ScInO3 [R32], biaxially strained by +2% in the (0001) plane
functional: mBJ
reciprocal of the direction-averaged inverse hole effective mass: 1.792 m_e

Mg2InAl3O8 [Cm]
functional: PBEsol+D3(BJ)
reciprocal of the direction-averaged inverse hole effective mass: 3.464 m_e

Ga2Al3As5 [I-4m2], biaxially strained by +0.8% in the (001) plane
functional: r2SCAN+D3(BJ)
reciprocal of the direction-averaged inverse hole effective mass: 0.250 m_e
elastic strain energy: 1.072 meV/atom
average in-plane stress (σxx + σyy)/2 (tensile > 0): 0.953 GPa

2H-tungsten ditelluride [P6_3/mmc]
functional: r2SCAN+rVV10
remark: doubtful
reciprocal of the direction-averaged inverse hole effective mass: 0.493 m_e

LaYO3 [C2/m]
functional: mBJ
remark: doubtful
reciprocal of the direction-averaged inverse hole effective mass: 2.381 m_e

Zn3InGaO6 [R3m], +3.6% biaxial strain in the (0001) plane
functional: DFT (LDA)
reciprocal of the direction-averaged inverse hole effective mass: 1.104 m_e
elastic strain energy: 23.41 meV/atom
average in-plane stress (σxx + σyy)/2 (tensile > 0): 8.550 GPa

GeBi2Te4, sheet
functional: PW91
reciprocal of the direction-averaged inverse hole effective mass: 0.530 m_e

CdZn3S4 [P3m1], -1.2% uniaxial strain along [1-100]
functional: DFT-PBE
reciprocal of the direction-averaged inverse hole effective mass: 0.493 m_e

Ba3ZrTi2O9 [Cmm2], +0.8% biaxial strain in the (100) plane
functional: DFT-PBEsol
remark: doubtful
reciprocal of the direction-averaged inverse hole effective mass: 1.198 m_e

beta-sodium disulfide, biaxially strained by -3% in the (11-20) plane
functional: DFT-PBE
reciprocal of the direction-averaged inverse hole effective mass: 0.866 m_e

La4HfZr2O12 [R-3], -1% strain applied along the [11-20] axis
functional: DFT-PBE
reciprocal of the direction-averaged inverse hole effective mass: 1.129 m_e

Rb2PbO3 [Cmcm]
functional: AM05
remark: doubtful
reciprocal of the direction-averaged inverse hole effective mass: 2.405 m_e

Li4LaNbN4 [P2/m]
functional: DFT-PBE
reciprocal of the direction-averaged inverse hole effective mass: 0.507 m_e

Zr2TiGeO8 [Cm], +3% equibiaxial strain in (100), other strain components zero
functional: DFT-PBEsol
remark: doubtful
reciprocal of the direction-averaged inverse hole effective mass: 6.902 m_e

Ge3Si11 [Imm2], -1.5% strain applied along the [100] axis
functional: DFT-PBEsol
remark: doubtful: the gap is so narrow that the bands may be inverted
reciprocal of the direction-averaged inverse hole effective mass: 0.193 m_e

YScSi2O7 [C2], +3.6% biaxial strain in the (001) plane
functional: rVV10
reciprocal of the direction-averaged inverse hole effective mass: 2.111 m_e

Cu2InAlO4 [P-3m1], +1.6% equibiaxial strain in (0001), other strain components zero
functional: DFT-PBE
remark: doubtful
reciprocal of the direction-averaged inverse hole effective mass: 3.179 m_e

tungsten difluoride dioxide (WO2F2) [Pmc2_1], +2% equibiaxial strain in (100), other strain components zero
functional: rev-vdW-DF2
remark: doubtful
reciprocal of the direction-averaged inverse hole effective mass: 1.905 m_e

Sc2InN3 [Immm], uniaxial ε_[010] = -3%, ε⊥ = 0
functional: DFT (LDA)
reciprocal of the direction-averaged inverse hole effective mass: 0.489 m_e

Ga3AlO6 [Cm], -2% strain applied along the [010] axis
functional: DFT (LDA)
reciprocal of the direction-averaged inverse hole effective mass: 3.663 m_e

Cd2ZnSe3 [P3m1], -1.5% biaxial strain in the (11-20) plane
functional: DFT-PBEsol
reciprocal of the direction-averaged inverse hole effective mass: 0.194 m_e
elastic strain energy: 3.137 meV/atom
average in-plane stress (σxx + σyy)/2 (tensile > 0): -1.163 GPa

Sc2HfO5 [Cmc2_1], -3.6% strain applied along the [100] axis
functional: DFT-PBEsol
remark: doubtful
reciprocal of the direction-averaged inverse hole effective mass: 1.181 m_e

K2ClBr [C2/m]
functional: WC
reciprocal of the direction-averaged inverse hole effective mass: 1.601 m_e

TiSi5C6 [P31m]
functional: GFN1-xTB (tight binding)
remark: doubtful
reciprocal of the direction-averaged inverse hole effective mass: 3.295 m_e